DFT results

sulvanite-type copper tantalum telluride, H interstitial; the study of a defect (r2SCAN+rVV10, against HSE06's band edges); defect formation energy for a midgap Fermi level, minimized over the allowed atomic chemical potentials 1.77 eV
Ag4InNbS6 [P3]; r2SCAN; theoretical electronic band gap 0.58 eV
CrW₆Mo₇Te₂₈ [P6̄]; r2SCAN+rVV10; cell volume per atom 25.7 Å3/atom
Ta₁₅SnGeC₁₄ [P3m1]; r2SCAN; cell volume per atom 12.0 Å3/atom
MgNi₂Ge [Pnma], (110) surface, no spin; r2SCAN; surface energy 1.38 J m-2
Pb₈Tc₂O₁₁ [P4/nnc]; r2SCAN; G-modulus 13 GPa; Young's modulus (Y) 34 GPa
Ba₃Nb₈O₁₁F₂ [I4/mmm]; r2SCAN; bulk elastic modulus 154 GPa
Ga₇As₃O₁₈ [P2/m]; r2SCAN+rVV10; theoretical electronic band gap 1.01 eV
HgSbTeF7 [P-1]; r2SCAN+rVV10; crystallographic density Dx 5.75 g/cm³; E_coh 3.30 eV per atom
Tl2Ba5Mn5(SO4)12 [P1], (-111) surface; r2SCAN+U (remark: may be polar); surface energy 0.43 J m-2
Ca₇HgO₈ [Fm3̄m], (210) surface; r2SCAN; surface energy 1.17 J m-2
SrScSb [I4/mmm]; r2SCAN (remark: the magnetic order is undecided); largest atomic magnetic moment 0.51 μB; μ_0M_s 0.10 T; magnitude of the spin polarisation P at the Fermi energy 51 %; ferromagnetic stabilization energy relative to the lowest competing magnetic order 2 meV per magnetic atom
Li₂Sr₂Sn₂Te₅ [P3̄m1]; G0W0 with spin-orbit coupling; theoretical electronic band gap 1.23 eV
La2O2(SeO4) [C2/c]; HSE06; formation energy from the elements -2.44 eV per atom
WReCo₂P₂ [Pmn2₁], compare: mixture; BEEF-vdW; BEEF-vdW formation energy -0.350 eV per atom; BEEF-vdW ensemble standard deviation of the formation energy 0.154 eV per atom; spread of ΔE = E − E(competing-phase mixture) 80 meV per atom; fraction of the ensemble in which it is lower in energy than the mixture of competing phases 40 %
BiAlTe3 [P21/m]; r2SCAN+rVV10; cell volume per atom 34.8 Å3/atom